First-principles data

DFT (PBEsol) gives the band of the rock of CH3 bonded to O (mixed with the up-and-down vibration of H bonded to three Ru; 2 modes per cell) at the reacting site before the step OMe* + H* → MeOH (earlier: MeOH dissociates at a bond to H) on bare Ru(0001) (1.0 nm² cell) (remark: not checked against measurements) an infrared intensity (per cell, field normal to the surface) of 0.0 km/mol.
ωB97M-V/SMD//B3LYP-D4 gives Si–N bond cleavage in SiF₃-NHCH₃ (a cluster model of SiCN) by H₃PO₄ in aqueous solution (3 further explicit waters, etchant at 1 mol/L, associative path) (remark: this method missed its lab check) an electronic energy of the reactant complex relative to the separated reactants of -29.2 kJ/mol, an electronic energy of the first intermediate relative to the separated reactants (adduct) of -45.2 kJ/mol, an electronic energy of the second transition state relative to the separated reactants (2 H transfers) of -43.1 kJ/mol, an electronic energy of the second intermediate relative to the separated reactants (adduct) of -122.7 kJ/mol, an electronic energy of the third transition state relative to the separated reactants (Si-O forms) of -112.0 kJ/mol and an electronic energy of the third intermediate relative to the separated reactants (adduct) of -151.4 kJ/mol.
r2SCAN meta-GGA gives Sc interstitial in a-La₂O₃ (Fermi level at mid-gap) (remark: not checked against measurements; a learned potential made the glass) a most stable charge state of 3 e.
rev-vdW-DF2 predicts that the band of the Si-O stretch of OH bonded to Si (mixed with the bend of OH bonded to Si; motion of the slab's own bonds; the lower in wavenumber of 2 such; 2 modes per cell) at the reacting site before the step O-MoOCl3* + H2O → O-MoOCl2(OH)* + HCl (earlier: MoOCl4 binds at O-H and loses Cl as HCl) on Q³ α-cristobalite SiO₂(101) surface (4.9 SiOH nm⁻²) (1.6 nm² cell) (remark: not checked against measurements; less sure, as it couples to atoms that were held) has an infrared intensity (per cell, field normal to the surface) of 59 km/mol.
r2SCAN meta-GGA gives a defect pair of Pt on a lattice site and Sb on a lattice site in diamond cubic Si (Fd-3m) (net spin 1 μB at charge 0 and 0 μB at charge -1) (remark: the spin is unsure; such energies were too low in their lab check) a vertical photoionization energy (electron release from charge -1) of 0.19 eV and a vertical emission energy if radiative (hole capture at charge -1) of 0.59 eV.
rev-vdW-DF2 gives the reaction SiCH2CHCH2* → CH2CHCH2* + Si* on Ni/Si-terminated NiSi(010) (axes b < a < c) (remark: this method missed its lab check; the barrier may be too low, as DFT didn't follow the whole path) an activation barrier from the adsorbed reactant of 0.62 eV.
RPBE on r2SCAN geometries predicts that V substituted at the Nb position in non-crystalline NbN (mean over sites) (remark: not checked against measurements; a learned potential made the glass; sites were chosen for an easy hop of the host's atom) has a binding energy to a neighbouring Nb vacancy (positive if they attract) of -0.07 eV, a barrier to hop into a neighbouring Nb vacancy of 1.02 eV and an activation energy of the vacancy hop relative to Nb's own (barrier difference less binding) of -0.36 eV.
r2SCAN+rVV10 gives the reaction O-H* + In(acac)3 → O-In(acac)2* + Hacac (first ligand exchange) on rutile SnO₂(110), hydroxylated with 4.7 terminal OH/nm² and 4.7 bridging OH/nm² (1.29 nm² cell) (remark: this method missed its lab check on barriers; sensitive to the slab's thickness; the saddle may be that of another motion) an overall barrier (largest rise from any state to a later one, desorption included) of 0.91 eV.
harmonic transition-state theory on optB88-vdW//rev-vdW-DF2 gives SiH₄* + F* → SiH₃* + HF* over Si/Ti-terminated C54-TiSi₂(131), axes labelled so that a < b < c (remark: the same calculation in rev-vdW-DF2 missed its lab check on barriers; a lower path, on which other bonds change too, may exist) a log10 of the forward rate constant in s⁻¹ (200 °C, per site at unit coverages) of -8.0, a log10 of the forward rate constant in s⁻¹ (300 °C, per site at unit coverages) of -4.3, a log10 of the forward rate constant in s⁻¹ (400 °C, per site at unit coverages) of -1.8 and a log10 of the backward rate constant in s⁻¹ (300 °C, per site at unit coverages) of 4.4.
binary-encounter-Bethe (BEB) theory on G0W0 levels//ωB97X-D3(BJ) gives gaseous Te(SH) (name: (sulfanyl)tellurium) (remark: not checked against measurements) a total electron-impact ionization cross section at 10 eV of 0.615 Å², a total electron-impact ionization cross section at 12 eV of 1.66 Å², a total electron-impact ionization cross section at 15 eV of 3.51 Å², a total electron-impact ionization cross section at 20 eV of 5.98 Å², a total electron-impact ionization cross section at 30 eV of 8.78 Å² and a total electron-impact ionization cross section at 50 eV of 10.2 Å².
r2SCAN+rVV10 predicts that a short-circuited capacitor of orthorhombic Pca2_1 Hf₀.₅Zr₀.₅O₂(001) with ZrN(001) electrodes (8 cation planes thick, ordered alloy, rock-salt ZrN strained to fit the film, abrupt single-domain model, polarization counted from cubic fluorite, polarized from bottom to top, with one O moved from the film's outermost layer into the electrode at the bottom interface, one per 53 Å², neutral cell, planes counted from the interface that the polarization points away from) (remark: not checked against measurements; the defect may be spread over several sites) has a defect-induced band shift relative to the Fermi level in cation plane 1 of 0.12 eV, a defect-induced band shift relative to the Fermi level in cation plane 2 of -0.34 eV, a defect-induced band shift relative to the Fermi level in cation plane 3 of -0.41 eV, a defect-induced band shift relative to the Fermi level in cation plane 4 of -0.28 eV, a defect-induced band shift relative to the Fermi level in cation plane 5 of -0.22 eV and a defect-induced band shift relative to the Fermi level in cation plane 6 of -0.16 eV.
optB88-vdW//rev-vdW-DF2 gives the reaction NO* → N* + O* on Si/Ti-terminated Ti5Si3(0001) (remark: the same calculation in rev-vdW-DF2 missed its lab check; the program warned about an electronic state) an activation barrier from the adsorbed reactant of 0.14 eV.
HSE06 at r2SCAN's lattice gives a defect pair of a N-on-O substitution and a Ti-on-Hf substitution in ferroelectric orthorhombic HfO₂ (charge +3, at a 3-fold site of O, C1 symmetry) (remark: the structure may be metastable in r2SCAN) a mean distance from N to 2 O neighbours (for the defect's N) of 1.422 Å.
r2SCAN ΔSCF on r2SCAN+rVV10 geometries gives a C atom (bonded to 3 H and Ga; one of 3 alike) of intact adsorbed GaMe3 on hydroxylated anatase TiO2(001), with 4.7 terminal OH per nm² (coverage 0.78 per nm²) (remark: its lab check passed, but had no case like this; the real surface's full reconstruction is left out) a core-level C 1s binding energy (from the vacuum level of the adsorbate-free surface, calibrated to one measured line) of 288.52 eV.
r2SCAN meta-GGA gives an O atom (bonded to 2 Ga and 1 Zn; to 2 Ga and 2 Zn without the defect; 3.09 Å from the defect) at interstitial H (charge -1; as H on metal; nearest metals Zn at 1.6 Å, Zn at 1.8 Å, Ga at 2.5 Å, Zn at 3.1 Å and Zn at 3.3 Å) in amorphous phase of In-Ga-Zn-O with 1:3:6 cation stoichiometry (remark: not checked against measurements; a learned potential made the glass; usually not the lowest form at this charge; without the cell's charged background, about 0.2 eV higher per unit of positive charge; with the core hole its sign may differ) an initial-state O 1s binding-energy shift (relative to its element's mean in the defect-free film) of -0.09 eV and an initial-state O 1s binding-energy shift (relative to the same atom without the defect) of -0.12 eV.
HSE06 hybrid DFT gives V_N near the Al₂SiO₅/GaN(0001) interface (6.2 Å into the GaN from interface 2, the N face, (000-1), of GaN against Al2SiO5, at a site bonded to 4 Ga) (remark: one site in one model; this method missed its lab check) an isotropic Ga-69 hyperfine coupling of the atom with the most spin (charge state 0) of 864.1 MHz.
transition-state theory on PBEsol gives a single Ti atom adsorbed on V(110) (remark: the same calculation in r2SCAN+rVV10 missed its lab check on barriers; only a scale, as the barrier is under 3 kT) a rate per path of hopping in the second easiest direction (400 °C) of 3e+11 s⁻¹.
rev-vdW-DF2 predicts that CO₂(ads) → CO(ads) + O(ads) on Mo(321) with a preadsorbed CO density of 9.0 nm⁻² (1.11 nm² cell) (remark: the layer has a lower arrangement that the search missed; the barrier may be far too high, as the path may not begin at the reactant's lowest pose; the layer rearranges into a higher form than its reference, and a lower one may exist; the search may have missed a lower arrangement of the layer) has a C-O distance in the transition state (breaking bond) of 1.65 Å, a magnitude of the transition state's imaginary frequency (rigid slab) of 353 cm-1, a net Bader charge on the adsorbate in the transition state of -1.05 e and a zero-point correction to the forward barrier of -0.05 eV.
PBEsol on HSE06 geometries gives an Y-on-Ge substitution in rutile GeO₂ (charge 0, spin 1/2, about Cs symmetry, nucleus: Ge with 6 O at 1.87 to 1.92 Å, 3.22 Å from the atom with the most spin) (remark: the isotropic part lacks core polarization) an isotropic ⁷³Ge hyperfine coupling a of 1.70 MHz and an axial ⁷³Ge hyperfine coupling b (A∥ = a + 2b) of -0.03 MHz.
r2SCAN on HSE06 geometries predicts that C on Si's site next to Si on C's site in 4H-SiC (P63mc) (4H polytype, charge +1, spin 1/2, on the hexagonal site of C and the quasi-cubic site of Si, about Cs symmetry, nucleus: C with 1 C at 1.65 Å and 3 Si at 1.90 to 1.96 Å, 2.71 Å from the atom with the most spin, mean of 2 alike) (remark: in a test radical the isotropic part was over 25% off the all-electron value) has an isotropic ¹³C hyperfine coupling a of 5.50 MHz and an axial ¹³C hyperfine coupling b (A∥ = a + 2b) of 1.45 MHz.
ωB97M-V//ωB97X-D3(BJ) predicts that gaseous Pd(OH)(hfac)⁻ (anion of: (hexafluoroacetylacetonato)(hydroxo)palladium) has a ground-state spin multiplicity of 2.
HISS gives a C-on-O substitution in monoclinic ZrO₂ (on the O site with 4 Zr neighbours at a mean 2.21 Å, net spin 1 μB at charge -1 and 0 μB at charge -2) (remark: one charge is never the lowest (negative U); such values missed their lab check) an emission width at 0 K (electron capture at charge -1) of 0.54 eV.
rev-vdW-DF2 gives the dissociation of adsorbed CoH(PF₃)₄ into adsorbed Co(PF₃)₄ and H on Co/Si-terminated CoSi(100) with 20.5 preadsorbed Co atoms per nm² (1.56 nm² cell) a Co-H distance in the transition state (breaking bond) of 1.81 Å, a magnitude of the transition state's imaginary frequency (rigid slab) of 85 cm-1, a net Bader charge on the adsorbate in the transition state of -0.50 e and a zero-point correction to the forward barrier of -0.04 eV.
LC-ωPBE-D3(BJ)/SMD//B3LYP-D4 with no outer waters predicts that the aqueous conversion of [Fe(C7H4O3)(H2O)4]⁺ (octahedral, sextet, ligand bound by 1 carboxyl O and 1 phenolic O) to [Fe(C7H5O3)(OH)(H2O)4]⁺ (octahedral, sextet, ligand bound by 1 carboxyl O, protonated at phenolic O) (balanced by liquid water; ligand, in any protonation state: salicylate) (remark: not checked against measurements) has a standard Gibbs energy change at 25 °C of 16.7 kJ/mol.
LAK on r2SCAN geometries predicts that a Zn atom (bonded to 4 O; 3.73 Å from the defect) at an O vacancy (charge +2; the missing O was bonded to 2 Ga and 2 Zn; nearest metals Ga at 2.1 Å, Zn at 2.2 Å, Zn at 2.5 Å, Ga at 2.6 Å and Ga at 3.4 Å) in amorphous phase of In-Ga-Zn-O with 1:2:1 cation stoichiometry (remark: such values missed their lab check; a learned potential made the glass) has a quadrupole coupling C_Q of ⁶⁷Zn of -16.6 MHz.
r2SCAN meta-GGA gives Be diffusion via vacancies in ZrB₂ (P6/mmm) (on Zr's site, paired with a vacancy of Zr) (remark: not checked against measurements; an upper bound; activation energies built on it missed their lab check) a migration barrier (within the (001) plane) of 4.45 eV and a top of the highest hop in which the guest moves (above the lowest guest-vacancy pair) of 0.64 eV.
r2SCAN on r2SCAN+rVV10 geometries predicts that an F atom (in ClF; bonded to Cl) of reacted ClF3 (split into ClF2 (on O and Zn) and F (on Zn)) on fluorinated wurtzite ZnO(10-10) with 11.9 F per nm² (coverage 0.75 per nm²) (remark: the surface is metastable, as it has a lower form; other products may be lower; less sure, as electrons probably drifted into a level that the hole pulls down) has a Bader charge of F (with the core hole, counting its charge) of 0.10 e and an adsorbate's gain of Bader electrons with the core hole (which overstates the charge transfer) of 0.46.
r2SCAN meta-GGA predicts that monoclinic Hf₀.₂₅Zr₀.₇₅O₂, space group P21/c, doped with strontium (6.25% of cation sites) and containing 3.12% compensating oxygen vacancies (stress-free, one quasi-random Zr23Hf7Sr2O62 cell) (remark: not checked against measurements) has a shortest edge of the pseudocubic cell of 5.149 Å, a middle edge of the pseudocubic cell of 5.257 Å and a longest edge of the pseudocubic cell of 5.330 Å.
r2SCAN meta-GGA predicts that an SnS-type monolayer of GeTe (in a form with no polar shift, on its own relaxed lattice) (remark: not checked against measurements; the gap closes, so it's sensitive to the k-mesh) has an energy relative to the polar form of 82.30 meV per 4-atom cell.
r2SCAN+rVV10//rev-vdW-DF2 gives SiF₃CH₃ on Pt(111) (remark: the same calculation in rev-vdW-DF2 missed its lab check on binding energies) a harmonic free energy of adsorption at 10 Pa (200 °C) of 0.69 eV, a harmonic free energy of adsorption at 10 Pa (300 °C) of 0.91 eV and a harmonic free energy of adsorption at 10 Pa (400 °C) of 1.13 eV.
PBE0-D3(BJ)//ωB97X-D3(BJ) predicts that the gas-phase protolysis Nb((CH3)3CN)(N(CH3)2)3 + N2H4 → Nb((CH3)3CN)(N(CH3)2)2(NH2NH) + HN(CH3)2 (remark: the same calculation in ωB97M-V missed its lab check on transition metals' reaction enthalpies) has a reaction enthalpy at 298 K of -20.7 kJ/mol.
r2SCAN meta-GGA gives an O atom (bonded to 4 In; 3.49 Å from the defect) at an O vacancy holding one H (charge +1; as H on metal; the missing O was bonded to 3 In and 1 Ga; nearest metals In at 2.1 Å, In at 2.1 Å, Ga at 2.4 Å, In at 2.6 Å and In at 3.6 Å) in In-Ga-O in the amorphous phase (In:Ga at. ratio 3:1) (remark: not checked against measurements; a learned potential made the glass; without the cell's charged background, about 0.2 eV higher per unit of positive charge; with the core hole its sign may differ) an initial-state O 1s binding-energy shift (relative to its element's mean in the defect-free film) of 0.07 eV and an initial-state O 1s binding-energy shift (relative to the same atom without the defect) of -0.02 eV.